Calculated properties

We ran HSE06 on GeSb2Te4 (space group No. 160) and found that its calculated E_g is 0.2 eV. When silver cadmium gallium telluride (AgCdGaTe3) (space group No. 122) is calculated with r²SCAN+rVV10, the mass density is 5.90 g/cm3, the decomposition energy ΔE_d (compound minus competing phases) is 10 meV atom⁻¹ and the cohesive energy per atom is 2.87 eV/atom. We ran r²SCANh on lithium thallium tantalum oxide (Li15TlTa16O48) (space group No. 2) and found that its atomic volume is 11 Å^3/atom. We ran r²SCANh on ZrCd8Sn3Ge4P16 (space group No. 82) and found that its calculated energy gap including spin-orbit interaction is 1.74 eV, its mass density is 4.64 g/cm3 and its decomposition energy ΔE_d (compound minus competing phases) is 50 meV atom⁻¹. When hafnium zirconium oxide (HfZrO4) (space group No. 14) is calculated with r²SCAN, the calculated E_g is 4.3 eV. When Sr2SiS4(1 0 -1) (space group No. 4) is calculated with r²SCAN+rVV10, the ionisation energy is 4.7 eV. When the (001) surface of LaY2Te4 (space group Cmcm) is calculated with r²SCAN+rVV10, the surface energy γ is 0.6 J m⁻². When intermetallic Ca2Bi (space group No. 139) is calculated with r²SCAN, the lowest energy change on exchanging the positions of two dissimilar atoms is 3.56 eV. We ran r²SCAN on Zn6VO4(PO4)3 (space group No. 1) and found that its atomic volume is 13 Å^3/atom. We ran r²SCAN on GdAg2 (space group I4/mmm) and found that its rigidity modulus is 28 GPa and its E is 76 GPa. When RaTi2O5 (space group Pnma) is calculated with HSE06, the calculated E_g is 5.0 eV. We ran r²SCAN+rVV10 on Sc2PTe (space group No. 166) and found that its rigidity modulus is 59 GPa and its E is 143 GPa.